Simulation summary

We ran r2SCAN meta-GGA on MgBeGe2P4 in I-4, tetragonal (-2.4% equibiaxial strain in (001)) and found that its strain energy is 9.458 meV/atom and its average in-plane stress (tensile positive) is -3.307 GPa.
We ran DFT (PBEsol) on GaAl2BN4 in I-4, tetragonal (-3% equibiaxial strain in (001)) and found that its strain energy is 19.85 meV/atom and its average in-plane stress (tensile positive) is -11.53 GPa.
When stannite CuZn2InS4 in I-42m, tetragonal ([110] axis strained by +2.4%, remaining dimensions unchanged) is calculated with PET-MAD-S 1.6 (machine-learned potential), the strain energy is 4.138 meV/atom and the σ_uniaxial (tensile > 0) is 2.667 GPa.
We ran r2SCAN meta-GGA on Mg4TaNbN6 in Cm, monoclinic (biaxially strained by +2.4% in the (100) plane, cell otherwise fixed) and found that its strain energy is 12.62 meV/atom and its average in-plane stress (tensile positive) is 6.124 GPa.
When half-Heusler ScPtSb (biaxially strained by -3% in the (110) plane, cell otherwise fixed) is calculated with r2SCAN meta-GGA, the strain energy is 38.62 meV/atom and the average in-plane stress (tensile positive) is -10.32 GPa.
When Pb2CdSnTe4 in R3m, rhombohedral ([0001] axis strained uniaxially by +2%) is calculated with SevenNet-l3i5 (machine-learned potential), the strain energy is 1.492 meV/atom and the σ_uniaxial (tensile > 0) is 0.735 GPa.
We ran r2SCAN meta-GGA on Cd2Hg3STe4 in Cm, monoclinic ([010] axis strained uniaxially by -1.6%) and found that its strain energy is 1.084 meV/atom and its σ_uniaxial (tensile > 0) is -0.652 GPa.
When gahnite (zinc aluminate) (-2% equibiaxial strain in (110)) is calculated with PET-MAD-S 1.6 (machine-learned potential), the strain energy is 9.709 meV/atom and the average in-plane stress (tensile positive) is -8.417 GPa.
When SrMgC2O6 in R-3, rhombohedral (+2% equibiaxial strain in (0001)) is calculated with DFT (PBEsol), the strain energy is 5.156 meV/atom and the average in-plane stress (tensile positive) is 3.585 GPa.
We ran PET-OMAD-S (machine-learned potential) on ordered Ga0.4Al0.6N in R3m, rhombohedral (-1.2% equibiaxial strain in (0001)) and found that its strain energy is 4.366 meV/atom and its average in-plane stress (tensile positive) is -5.519 GPa.
When HP3-silicon disulfide (+0.8% equibiaxial strain in (110)) is calculated with SOGGA11, the strain energy is 0.308 meV/atom and the average in-plane stress (tensile positive) is 0.398 GPa.
When LiTlZrF6 in P312, trigonal (-1.5% equibiaxial strain in (0001)) is calculated with DFT (PBEsol), the strain energy is 1.273 meV/atom and the average in-plane stress (tensile positive) is -0.813 GPa.